Simulation summary

RPA@r2SCAN gives hafnium indium carbide (Hf2InC) (R3m) a formation energy of -0.73 eV/atom.
DFT-PBEsol predicts that InGa4Sb5 (Imm2) has a formation energy of -0.10 eV/atom.